At the r2SCAN0 level, chalcopyrite GaAgSe2 (I-42d) shows a calculated Eg of 2.30 eV. Experimentally, it has a band gap of 1.8 eV (chalcopyrite, 298 K, direct). At the HSE06 level, InGa2Al (P4/mmm) (remark: doubtful: it relaxed to a cell whose proportions differ from the given one's by over 8%) shows a mean atomic volume of 19.8 Å³/atom. According to SevenNet-l3i5 (machine-learned potential), Al3InSc2N6 (Pm) has a mean atomic volume of 10.2 Å³/atom. At the MVS level, GaAl2InAsSb3 (Pm) shows a calculated Eg of 1.09 eV. At the HSE06 level, AlGaInP3 (P3m1) shows a calculated smallest direct gap of 2.010 eV. According to evGW0@r2SCAN, MgHg2ZnTe4 (P3m1) (on the lattice of CdHg2ZnTe4) has a calculated smallest direct gap of 0.838 eV. According to PET-OMat-S (machine-learned potential), ZnSnF6 (R-3) (+1.5% biaxial strain in the (0001) plane) has an E_strain of 0.422 meV per atom and a direction-averaged in-plane stress σip (positive for tension) of 0.310 GPa. At the LDA level, RhMg2 (C2/m) shows an electronic density of states near the Fermi level (within about 0.4 eV) of 0.326 states/eV per atom. At the AM05 level, La2Pt2SbP (P3m1) shows an enthalpy of formation of -1.23 eV/atom. According to PBEsol, Cd2RaSb2 (P-3m1) has an electronic density of states near the Fermi level (within about 0.2 eV) of 0.046 states/eV per atom, a GH of 14.20 GPa, a Young's modulus (Voigt–Reuss–Hill average) of 38.15 GPa, an elastic tensor component C11 of 73.85 GPa, an elastic tensor component C12 of 26.14 GPa and an elastic tensor component C13 of 24.73 GPa. According to PBEsol, Sn2ReZrS8 (C2/m) has a softest optical mode frequency at q = 0 (negative if unstable) of 12.89 cm-1. At the BEEF-vdW level, CuYSTe (R-3m) shows an electron effective mass of 0.60 m_0.